Simulation summary

r2SCAN predicts that In₃P₂As (space group I-4m2, No. 119) has a ΔE relative to the P-4m2 ordered structure (44% unlike pairs) of 0.003 meV atom⁻¹.